We ran LDA on CdPb<sub>3</sub>Sn<sub>2</sub>S<sub>6</sub> (Pm) (remark: doubtful: it includes the strain energy of another functional's geometry) and found that its mixing enthalpy with respect to Pmmn Pb<sub>2</sub>SnS<sub>3</sub> and Pmmn Cd<sub>2</sub>SnS<sub>3</sub> is 13.68 meV/atom.